Computed values

HSE06 gives the (11-20) facet of AlHgSCl [P3m1] (5.4 Å thick layer) a calculated lowest direct bandgap of 3.632 eV.

LDA+U gives Ni2CoNaO6 [C2/m] a calculated lowest direct bandgap of 1.567 eV.

PBEsol gives the (100) facet of Ga3P2As [C2/m] (11.8 Å thick layer) a calculated lowest direct bandgap of 0.898 eV.

HSE06+D3 gives an isolated sheet of ZnPbTe2 [P3m1] (2-layer) a calculated lowest direct bandgap of 1.687 eV and a m_h* (harmonic average over directions) of 0.806 m₀.

HISS gives HgFr2F2Cl2 [I4/mmm] a calculated lowest direct bandgap of 5.458 eV.

GAM gives a film, in (001) orientation, of zinc tungstate (film thickness ca. 8 Å, Miller indices {101} in the underlying tetragonal lattice, Se substitution at the outermost O positions) (remark: doubtful: the gap is so narrow that the bands may be crossed or inverted) a calculated lowest direct bandgap of 0.454 eV.

HISS predicts that a film, in (11-20) orientation, of SnAlBaH (approximately 11 Å thick, indexed in the ordered unit cell, with I on the outermost H sites) has a calculated lowest direct bandgap of 0.968 eV.

HSE06 predicts that an isolated sheet of CdPb3SSe3 [Imm2] (1 layer thick) has a calculated lowest direct bandgap of 1.880 eV and a m_h* (harmonic average over directions) of 0.324 m₀.

rVV10 gives an isolated sheet of Sn2CdI6 [C2/m] (2-layer) a calculated lowest direct bandgap of 1.745 eV.

HISS predicts that the (100) facet of SnCdK2S4 [C2] (17.7 Å thick layer) has a calculated lowest direct bandgap of 3.381 eV.

HSEsol+SOC gives the (100) facet of Ga2BAs2Sb [Imm2] (9.7 Å thick layer) a calculated lowest direct bandgap of 1.418 eV.

HSE06 gives the (100) facet of Pb5Se2Te3 [Immm] (8.9 Å thick layer) (remark: doubtful: the cells may differ in a second way, such as a distortion that only some of them made, so their differences needn't come from the stated change) a calculated lowest direct bandgap of 1.367 eV.